{"formula": "(-111)-oriented monoclinic HfO2 after surface hydroxylation (2.3 × 10¹⁴ terminal and 2.3 × 10¹⁴ bridging OH groups/cm²)", "case": "surface Hf atom (bonded to 6 O, and to S of the adsorbate; 1.6 Å below the adsorbate-free surface's top heavy atom) beside intact adsorbed thiophene, adsorbed at an areal density of 0.76/nm²", "xc": "r2SCAN ΔSCF on r2SCAN+rVV10 geometries", "remark": "its lab check passed, but had no case like this; less sure for a transition metal in a compound", "Hf 4f7/2 CLS relative to the substrate component [eV]": 0.20, "Hf 4f7/2 core-level shift excluding final-state screening, relative to the same line of the substrate [eV]": 0.18, "final-state relaxation term in BE(Hf 4f7/2) − BE(substrate Hf 4f7/2) [eV]": 0.02}
{"formula": "amorphous SiO2 surface at a coverage of 4.1 OH per nm²", "case": "Hf atom (bonded to 4 O, and to O of the surface) of intact adsorbed Hf(OMe)4, adsorbed at an areal density of 0.69/nm²", "xc": "r2SCAN ΔSCF on r2SCAN+rVV10 geometries", "remark": "not checked against measurements; one small patch, and a learned potential made the glass; the surface is metastable, as it has a lower form; less sure for a transition metal in a compound", "core-level Hf 4f7/2 binding-energy shift (relative to Hf bonded to 4 O in gaseous Hf(OMe)4) [eV]": 0.46, "initial-state part of the Hf 4f7/2 shift (relative to Hf bonded to 4 O in gaseous Hf(OMe)4) [eV]": 1.24, "final-state (screening) part of the Hf 4f7/2 shift (relative to Hf bonded to 4 O in gaseous Hf(OMe)4) [eV]": -0.78}
{"formula": "hydroxylated α-Al2O3(0001) slab carrying 15.3 bridging OH groups per square nanometer of surface", "case": "Hf atom (in C6H16HfN2; bonded to 2 N, and to 3 O of the surface) of the adsorbed product of the step O-H* + O-Hf(NEtMe)3* → (O)2Hf(NEtMe)2* + HNEtMe (earlier: Hf(NEtMe)4 binds at O-H and loses NEtMe as HNEtMe), adsorbed at an areal density of 0.73/nm²", "xc": "PBEsol ΔSCF on r2SCAN+rVV10 geometries", "remark": "not checked against measurements; the product may have lower forms; less sure for a transition metal in a compound", "Hf 4f7/2 core-level shift with respect to Hf bound to 4 N in gas-phase TEMAH [eV]": -0.44}
{"formula": "pristine Al(111)", "case": "Hf atom (in Cl3Hf; bonded to 3 Cl, and to 3 Al of the surface) of the adsorbed product of the step HfCl4 → HfCl3* + Cl*, adsorbed at an areal density of 0.91/nm²", "xc": "RPBE ΔSCF on r2SCAN+rVV10 geometries", "remark": "not checked against measurements; the product may have lower forms; less sure for a transition metal in a compound", "XPS chemical shift of Hf 4f7/2 vs. Hf bonded to 4 Cl in HfCl4(g) (adsorbate-free surface work function added) [eV]": -4.19}
{"formula": "4H-SiC(0001), with one H on each top Si atom", "case": "Hf atom (in Cl3Hf; bonded to 3 Cl, and to Si of the surface) of the adsorbed product of the step Si-H* + HfCl4 → Si-HfCl3* + HCl, coverage 1.02 per nm²", "xc": "r2SCAN ΔSCF on r2SCAN+rVV10 geometries", "remark": "not checked against measurements; the product may have lower forms; less sure for a transition metal in a compound", "Hf 4f7/2 core-level shift with respect to Hf bound to 4 Cl atoms in gaseous HfCl4 [eV]": -1.99, "initial-state term of ΔE_B(Hf 4f7/2) relative to Hf attached to 4 Cl in HfCl4 gas [eV]": -0.24, "screening contribution to the Hf 4f7/2 binding energy shift with respect to Hf bound to 4 Cl atoms in gaseous HfCl4 [eV]": -1.75}
{"formula": "clean TiN(100)", "case": "Hf atom (in Cl3Hf; bonded to 3 Cl, and to N of the surface) of the adsorbed product of the step HfCl4 → HfCl3* + Cl*, adsorbed at an areal density of 0.86/nm²", "xc": "r2SCAN ΔSCF on r2SCAN+rVV10 geometries", "remark": "not checked against measurements; the program warned about the relaxation's electronic state; the product may have lower forms; less sure for a transition metal in a compound", "XPS chemical shift of Hf 4f7/2 vs. Hf bonded to 4 Cl in HfCl4(g) (adsorbate-free surface work function added) [eV]": -5.63, "initial-state component of the Hf 4f7/2 XPS chemical shift with respect to Hf coordinated by 4 Cl in gaseous HfCl4, after addition of the adsorbate-free substrate's work function [eV]": -2.18, "final-state (FS) term of the Hf 4f7/2 CLS (ref. Hf bound to 4 Cl in HfCl4 gas, adsorbate-free surface WF added) [eV]": -3.45}
{"formula": "surface-hydroxylated anatase TiO2(001) (4.7 OH_t/nm²)", "case": "Hf atom (in C8H25HfN4; bonded to 4 N, and to 2 O of the surface) of reacted Hf(NMe2)4 (turned into C8H25HfN4 (with H from the slab, on O and Ti)), adsorbed at an areal density of 0.78/nm²", "xc": "HSE06 ΔSCF on r2SCAN+rVV10 geometries", "remark": "not checked against measurements; the real surface's full reconstruction is left out; other products may be lower; less sure for a transition metal in a compound", "BE(Hf 4f7/2) − BE(Hf 4f7/2, Hf bonded to 4 N in gaseous Hf(NMe2)4) [eV]": 1.24}